Simulation summary

Q: What does PET-OMAD-S (machine-learned potential) give for W2MoSi5C8 (R3m)?
A: The volume is 11 Å³ per atom.

Q: What does SevenNet-0 (machine-learned potential) give for Sc2InN (R-3m) (ε_[0001] = +2%, uniaxial)?
A: The volume is 17 Å³ per atom.

Q: What does rev-vdW-DF2 give for AgCN (silver cyanide) (R3m)?
A: The volume is 18 Å³ per atom.

Q: What does PBEsol give for UPtGa (P-62m)?
A: The volume is 19 Å³ per atom.